First-principles data

When a surface Zr atom (bonded to 6 O, and to Cl of the adsorbate; 1.1 Å below the adsorbate-free surface's top heavy atom; one of 2 alike) beside intact adsorbed TaCl5 on bare (-111) surface of monoclinic ZrO2 (adsorbed at an areal density of 0.75/nm²) is calculated with r2SCAN ΔSCF on r2SCAN+rVV10 geometries (remark: its lab check passed, but had no case like this; its calibration, in a metal, may not carry over; less sure for a transition metal in a compound), the Zr 3d5/2 binding energy (referenced to the vacuum level of the adsorbate-free surface, calibrated to one measured line) is 186.81 eV.